Calculated properties

Formula	Symmetry	Case	Method	Remark	Result
InAl3C3	P-6m2	-	DFT (PBEsol)	-	formation energy 0.32 eV/atom
PdPtFe2	P4/mmm	no spin	DFT (PBE)	-	lattice constant a 2.652 Å; lattice constant c 7.355 Å; density 13.27 g/cm³; mean distance to the nearest neighbour 2.623 Å
ordered HgS0.5Te0.5	R3m	+1.5% uniaxial strain along [11-20]	DFT-LDA	-	volume 28.9 Å³/atom
NbWC2	P4/mmm	on the lattice of TaNbC2	DFT (PBEsol)	-	elastic Debye temperature 598.1 K
TiZrHf2O8	P-42m	+1.5% biaxial strain in the (001) plane	DFT (PBEsol)	-	mean in-plane stress, positive in tension 6.319 GPa
GaIn2P2As	P3m1	-	r2SCAN meta-GGA	-	elastic constant C33 140.2 GPa; elastic constant C44 33.23 GPa; Poisson's ratio (Hill average) 0.269; Vickers hardness (empirical estimate) 5.736 GPa; longitudinal speed of sound in a polycrystal 4.962 km/s; transverse speed of sound in a polycrystal 2.790 km/s
GaAl3O6	Pm	-	DFT (PBE)	-	formation energy -2.60 eV/atom
α-AlTi3C2	-	+3% uniaxial strain along [11-20], other dimensions held	DFT (PBE)	-	density of states within about 0.4 eV of the Fermi level 0.330 states/eV per atom; energy relative to the unstrained cell 11.74 meV/atom; uniaxial stress, positive in tension 9.617 GPa
LuCs3F3Br3	R3m	at 1 GPa	PET-OMat-S (machine-learned potential)	-	volume 32.0 Å³/atom
Ga3TiN4	Pm-3m	-	DFT (PBE)	-	bulk modulus 204 GPa
Hg2AsCl	P3m1	-	DFT (PBE)	doubtful	mean Fermi velocity 3.103 10⁵ m/s
Cu2AgIr	Pmm2	-	PET-OMat-S (machine-learned potential)	-	shear modulus (Hill average) 50.30 GPa; Young's modulus (Hill average) 135.8 GPa; Poisson's ratio (Hill average) 0.350; longitudinal speed of sound in a polycrystal 4.180 km/s; transverse speed of sound in a polycrystal 2.009 km/s; elastic Debye temperature 277.5 K